DFT results

- Si DB backed by three O atoms near the Si(001)/SiO2 interface, 3.1 Å into the amorphous SiO2 from interface 1, total charge 0, reaction: Si• + NH3 → Si-NH2 + H: HSE06 hybrid DFT (remark: one path at one site in one model; the bonds that change differ from those named; not checked against measurements) saddle-point energy relative to the neutral dangling bond and NH3 at infinite separation 0.15 eV